BaSrHf2O6 (Pm) by PBEsol (remark: doubtful) -> reciprocal of the direction-averaged inverse hole effective mass 2.829 m_e
cubic MnRh$_{2}$Ga (Fm$\bar{3}$m, cubic), (110) surface plane, 4.2 Å thick layer by PBEsol -> computed energy band gap 0.00 eV
half-Heusler TiPtGe (F$\bar{4}$3m, cubic), substitutional Cr on the Ti site, doped with 12.5% chromium by PBEsol+DMFT -> max. long-lived d moment (PM state) 2.934 Bohr magnetons, instantaneous d-shell moment (maximum over sites) 3.310 Bohr magnetons
rhombohedral BeZn$_{4}$S$_{3}$Te$_{2}$ (R3m, rhombohedral) by PET-OMat-S (machine-learned potential) -> c$_{44}$ 24.60 GPa, ν$_{VRH}$ 0.301, longitudinal wave velocity of the polycrystalline aggregate 4.470 km s⁻¹, transverse acoustic velocity v$_{T}$ in polycrystalline form 2.386 km s⁻¹, Debye temperature Θ$_{D}$ from the average sound velocity 280.7 K
trigonal RbMgCrBr$_{6}$ (P312, trigonal) by PBEsol (remark: doubtful) -> electron effective mass m* 4.29 m_e
C40 CrSi$_{2}$, (0001) surface plane, 8.4 Å thick layer by LDA (remark: doubtful: it includes the strain energy of another functional's geometry) -> surface energy 2.24 J/m^2
ZrSn2S5Se (Cm) by r2SCAN+D3(BJ) -> ΔE$_{f}$ -0.94 eV/atom
monoclinic PbCd$_{2}$Te$_{3}$ (Cm, monoclinic) by HSE06 -> computed maximum gap around the Fermi energy 1.519 eV, computed highest occupied to lowest unoccupied eigenvalue gap 1.519 eV
α-BaCu$_{2}$Se$_{2}$, (001) surface plane, 10.6 Å thick layer by r2SCAN -> electron affinity χ 2.02 eV
Y6RhTe2 (P31m), neutral Rh interstitial, 27-atom cell by TASK -> DOS near E$_{F}$ (about ±0.4 eV) 0.745 states/eV per atom
monoclinic TiAlMo$_{12}$ (P2/m, monoclinic) by vdW-DF-C09 (remark: doubtful: it includes the strain energy of another functional's geometry) -> ΔH$_{mix}$ relative to TiMo$_{6}$ (R$\bar{3}$m) and AlMo$_{6}$ (R$\bar{3}$m) 0.939 meV per atom
PbFCl-type NdSF, (001) surface plane, 6.8 Å thick layer by HISS -> electron affinity χ 4.48 eV
tetragonal ScZr$_{9}$In$_{2}$ (P4/mmm, tetragonal), neutral vacancy on the Zr sublattice (site 3 of 4), 24-atom simulation cell, with respect to the elemental phases by AM05 (remark: doubtful: it includes the strain energy of another functional's geometry) -> formation enthalpy 2.13 eV
tetragonal Y$_{2}$NiN$_{2}$ (I4/mmm, tetragonal) by r2SCAN+rVV10 -> mean atomic volume 14.1 Å3/atom
orthorhombic CoNi$_{3}$Cu$_{2}$Al$_{6}$ (Amm2, orthorhombic) by HSE06 -> DOS near E$_{F}$ (about ±0.4 eV) 0.275 states/eV per atom
YIr4Ga6 (I-42m) by PET-OMAD-S (machine-learned potential) -> c$_{44}$ 66.34 GPa, ν$_{VRH}$ 0.317, longitudinal wave velocity of the polycrystalline aggregate 4.639 km s⁻¹, transverse acoustic velocity v$_{T}$ in polycrystalline form 2.403 km s⁻¹, Debye temperature Θ$_{D}$ from the average sound velocity 307.3 K
ScFeZn4 (F-43m), neutral Zn-on-Fe antisite, 24-atom cell, from the pure elements by PBEsol -> formation enthalpy -0.08 eV
monoclinic In$_{2}$MnNiO$_{6}$ (P2$_{1}$/c, monoclinic), (010) surface plane, 5.3 Å thick layer by PBEsol+U (remark: doubtful: it includes the strain energy of another functional's geometry) -> surface energy 1.60 J/m^2
trigonal Mn$_{3}$Rh$_{2}$Pt (P$\bar{3}$m1, trigonal) by PBEsol -> net spin moment 2.16 μB/atom
tetragonal MoFeRh$_{14}$ (P4/mmm, tetragonal), substitutional Pd on the Rh site (site 2 of 5), site fraction 1/28 by BEEF-vdW -> DOS near E$_{F}$ (about ±0.4 eV) 1.218 states/eV per atom, spin polarisation in the vicinity of the Fermi level 2.50 %, total spin moment m$_{s}$ of the cell 6.902 Bohr magnetons, maximum local spin moment 3.001 Bohr magnetons
trigonal LaScNi$_{2}$Si$_{2}$ (P$\bar{3}$m1, trigonal) by r2SCAN+rVV10 -> DOS near E$_{F}$ (about ±0.2 eV) 0.424 states/eV per atom
Sc4Mn4SiGe3 (Pm) by r2SCAN (remark: not the ground state) -> mean Si–neighbor distance (9 nearest neighbors) 2.699 Å, mean Ge–neighbor distance (9 nearest neighbors) 2.729 Å
Fe5Ir (P4/mmm), (110) surface, 7.9 Å film by r2SCAN -> net spin moment 2.53 μB/atom
monoclinic Sc$_{6}$BSe$_{5}$ (C2/m, monoclinic), neutral vacancy on the Se sublattice (site 1 of 3), 36-atom host supercell by r2SCAN+D3(BJ)-ATM -> DOS near E$_{F}$ (about ±0.4 eV) 0.442 states/eV per atom
Ni6In2SnSb (P-6m2), (11-20) surface, 4.1 Å film by PBEsol -> work function Φ 4.49 eV
Ag2SnSe3 (Fdd2) by HSE06 -> computed maximum gap around the Fermi energy 0.382 eV, computed highest occupied to lowest unoccupied eigenvalue gap 0.290 eV [measured: Ag2SnSe3 (phase not stated): band gap 0.84 eV (77 K, photoelectric gap, photoconductivity)]
monoclinic Mg$_{2}$GeSi$_{2}$O$_{8}$ (C2/m, monoclinic), (001) surface plane, 22.9 Å thick layer by PBEsol -> surface energy 1.56 J/m^2
rhombohedral CoPd$_{5}$ (R32, rhombohedral) by LDA -> DOS near E$_{F}$ (about ±0.4 eV) 1.495 states/eV per atom, spin polarisation in the vicinity of the Fermi level -43.49 %, maximum local spin moment 2.091 Bohr magnetons
orthorhombic K$_{2}$AuP (Cmcm, orthorhombic), substitutional Se on the P site, site fraction 1/8 by MS0 (remark: doubtful: it includes the strain energy of another functional's geometry) -> substitution energy -0.21 eV
monoclinic Pt$_{2}$PdNi$_{3}$ (C2, monoclinic), substitutional Co on the Ni site (site 3 of 3), site fraction 1/18 by r2SCAN -> substitution energy 0.06 eV
Zr3TiCo2Ni2Ge4 (Pm) by HISS -> computed energy band gap 0.00 eV
trigonal Hf$_{3}$Ti$_{3}$TeS$_{5}$Se$_{6}$ (P31m, trigonal), middle dopant pair by mBEEF (remark: doubtful: it includes the strain energy of another functional's geometry) -> pair interaction energy E$_{int}$ (negative values indicate attraction) -0.492 eV